Calculated properties

We ran PBE0-D3(BJ) on r2SCAN+rVV10 geometries on the reaction Si-O + H2O → Si-OH + H-O of one molecule with one Si-O bond in a-SiOCN containing 11 at.% H (Si40O40N18C10H14 cell) (one 1.67 Å bond chosen for a low-energy final state, first coordination shell 3 O + 1 C around the attacked Si and 2 Si around the leaving O, whose bond angle is 172°) (remark: the glass is a bond-switching model) and found that its computed supercell bandgap at the Γ point prior to insertion of the molecule is 6.46 eV, its computed cell bandgap at the Γ point with the molecule adjacent, prior to reaction is 6.41 eV, its computed band gap E_g at Γ for the transition structure is 6.43 eV and its computed supercell band gap at Γ in the product state is 6.60 eV.